PET-OMat-S (machine-learned potential) predicts that InAuTi in P63/mmc, hexagonal has a formation energy of -0.26 eV/atom.